Formula & Space group & System & Method & Remark & Result \\
\hline
wurtzite ZnO & P63mc & K on Zn's site, charge 0, spin 1/2, about Cs symmetry, nucleus: Zn with 4 O at 1.95 to 1.98 Å, 4.67 Å from the atom with the most spin, mean of 2 alike & HSE06 hybrid DFT & the sign means little, as η is near 1 & ⁶⁷Zn quadrupolar coupling constant C$_{Q}$ -5.27 MHz; quadrupolar asymmetry parameter η$_{Q}$ 0.98 \\
InGaZnO$_{4}$ & P2/m & substitutional tungsten impurity at the gallium site, Ga and Zn ordered in rows, charge +1, spin 1, about Cs symmetry, nucleus: Zn with 4 O at 1.95 to 2.03 Å, 3.24 Å from the atom with the most spin, mean of 2 alike & PBEsol on HSE06 geometries & the sign means little, as η is near 1 & ⁶⁷Zn quadrupolar coupling constant C$_{Q}$ 9.86 MHz \\